DFT results

| Crystal | Space group | Case | Functional | Remark | Substitutional energy [eV] |
|---|---|---|---|---|---|
| NiAu₂ | I4/mmm | Pt substitutional on Au, 1 in every 18 substituted | r2SCAN meta-GGA | - | -0.24 |
| La₈Ge₅Sn | I-4 | As substitutional on Ge (site 1 of 2), 1 in every 10 substituted | r2SCAN+SOC | - | -1.38 |
| Rb₂SbF₅ | Cmcm | Pb substitutional on Sb, 1 in every 4 substituted | r2SCAN+rVV10 | - | 2.05 |
| MgIn₈Bi₆ | R-3 | Pb substitutional on Bi, 1 in every 12 substituted | r2SCAN meta-GGA | - | 0.06 |
| Ti₃NbN | R-3m | W substitutional on Nb, 1 in every 7 substituted | MS-B86bl | doubtful: it includes the strain energy of another functional's geometry | 0.22 |
| β-ZnP2 | P21/c | B substituting for P (site 4 of 4), 1 in 16 | SevenNet-l3i5 (machine-learned potential) | - | 0.85 |
| Ca₂Ir₃PtSi₄ | C222 | Mn substitutional on Ir (4-fold site), 1 in every 9 substituted | DFT (PBEsol) | - | 1.18 |
| CsClF₂ | R-3m | I substitutional on Cl, 1 in every 8 substituted | HSE06 hybrid DFT | - | -1.00 |
| Pd₃NiSe₄ | P4₂/m | Cr substitutional on Pd (site 1 of 2), 1 in every 12 substituted | DFT (PBEsol) | - | 0.61 |
| Ga₂AsSb | Pmn2₁ | Si substitutional on Ga (next to 1 As and 3 Sb), 1 in every 16 substituted | HSE06 hybrid DFT | doubtful: it includes the strain energy of another functional's geometry | 1.76 |
| Pb2Sn4SSe5 | P1 | Cl substituting for Se (site 3 of 5), 1 in 10 | DFT (PBEsol) | - | -0.13 |
| AgBi2S3F | P21/m | P substituting for S (6-fold site), 1 in 12 | r2SCAN meta-GGA | - | 1.68 |
| K₂HfTeO₆ | Fm-3m | Nb substitutional on Hf, 1 in every 4 substituted | AM05 | doubtful: it includes the strain energy of another functional's geometry | 2.65 |
| AgGaP₂Se₆ | P-31c | Sn substitutional on Ga, 1 in every 4 substituted | HSE06+D3(BJ) | - | 0.91 |
| chalcopyrite MgSiAs₂ | I-42d | Pt substitutional on Si, 1 in every 16 substituted | HSE06 hybrid DFT | - | 1.77 |
| CuAl2-type Ta₂Ni | - | Al substitutional on Ni, 1 in every 8 substituted | HSE06 hybrid DFT | - | 0.23 |
| Ta₅VCN₅ | P3m1 | W substitutional on vanadium, 1 in every 4 substituted | HSE06 hybrid DFT | doubtful: it includes the strain energy of another functional's geometry | 1.24 |
| Sc2TiRh5B2 | P4/mbm | Hf substituting for Sc, 1 in 8 | HSE06 hybrid DFT | - | 0.42 |
| Y₅Ru₂Ga | Fmmm | Al substitutional on Ga, 1 in every 4 substituted | r2SCAN+rVV10 | - | 0.62 |
| PdGa₅ | I4/mcm | Ni substitutional on Pd, 1 in every 4 substituted | AM05 | - | 0.48 |
| gamma-CuTi-type TiAg | - | In substitutional on Ti, 1 in every 16 substituted | PET-MAD-S 1.6 (machine-learned potential) | - | 0.15 |
| ZrO2 | Pca21 | Y substituting for Zr, 1 in 8 | WC | doubtful: it includes the strain energy of another functional's geometry | 2.16 |
| Y₄Sb₃Bi | Pm-3m | Se substitutional on Bi, 1 in every 4 substituted | HSE06 hybrid DFT | doubtful: it includes the strain energy of another functional's geometry | -1.94 |
| LiRuPb2O6 | P21/c | S substituting for O (site 3 of 3), 1 in 24 | DFT (PBEsol) | doubtful | 2.21 |